compound; space group; system; functional; remark; result
Au₂BrI; P4₂cm, no. 101; free-standing 2D crystal, 4-layer slab; optB88-vdW; doubtful: the gap is so narrow that the bands may be inverted; hole mass (harmonic mean over directions) 0.496 m_e
Mg₂Hf₂SbAs; Cmcm, no. 63; -; PET-OMat-S (machine-learned potential); -; volume 21.9 Å³ per atom
PdGeSe₄; P2/m, no. 10; free-standing 2D crystal, 2-layer slab; HSE06+D3(BJ); -; calculated smallest direct gap 1.026 eV
La₃P₂S; P-3m1, no. 164; neutral P monovacancy, supercell of 54 atoms; DFT-HSE06; -; density of states within about 0.4 eV of the Fermi level 0.294 states/eV per atom
ScGa₃N₄; P-43m, no. 215; -; DFT-HSE06; -; "median energy of the optical transitions 8.033 eV; energy of mixing from ScN and GaN in the F-43m structure 64.63 meV/atom"
Ti₁₂PtIn₃; P4/mmm, no. 123; neutral Ti monovacancy (site 1 of 5), supercell of 32 atoms; DFT-HSE06; -; density of states within about 0.4 eV of the Fermi level 0.848 states/eV per atom
YRh₂GaSi; P4/nmm, no. 129; Hf dopant on an Y site, 1 in every 8 substituted; r2SCAN+SOC; -; density of states within about 0.4 eV of the Fermi level 0.430 states/eV per atom
Mn3Ga2Al2; -; (100) film, about 8 Å thick (on the ordered crystal's own axes), with Tl for the outermost Al; DFT-PBEsol; -; "mean distance to the nearest neighbour 2.545 Å; height between the outermost atoms 7.919 Å; distance from a replaced site to the nearest atom of the rest of the film 2.786 Å"
Pt3PdS8; R-3m; -; r2SCAN+D3(BJ); -; formation energy -0.45 eV per atom
Ti₃TaNb; C2/m, no. 12; (110) facet, t_film = 6.4 Å; BEEF-vdW; -; work function 3.76 eV
HfTa₃C₃; R3m, no. 160; W dopant on a Ta site (site 3 of 3), 1 in every 12 substituted; BEEF-vdW; -; density of states within about 0.4 eV of the Fermi level 0.387 states/eV per atom
Pt₄NiCu₄; I4/mmm, no. 139; (001) facet, t_film = 3.7 Å; PET-OMat-S (machine-learned potential); -; surface energy 1.79 J/m²